Computed values

## Mg2Cd2Te3Se in C2
G0W0 from r2SCAN (with r2SCAN's spin-orbit coupling added) results
calculated lowest direct energy gap at the G0W0 level including spin–orbit interaction: 2.62 eV
calculated minimum direct gap minus fundamental gap from G0W0 with spin-orbit coupling: 0.00 eV

## LiCa3Ni(102) slab in Pnma, spin-paired calculation
r²SCAN results
γ_surf: 0.45 J/m²